Simulation summary

Q: What does HSE06 on r2SCAN geometries give for an O atom (bonded to 2 In and 1 Ga; 1.77 Å from the defect) at interstitial H (charge +1; as a hydroxyl; nearest metals In at 2.3 Å, Zn at 2.4 Å, Zn at 2.4 Å, Ga at 2.7 Å and In at 2.8 Å) in a-InGaZnO4 (cooling rate 3 K/ps) (remark: such values missed their lab check; a learned potential made the glass; includes a lasting rearrangement of the glass)?
A: The nuclear quadrupole coupling constant C_Q of ¹⁷O is -4.92 MHz.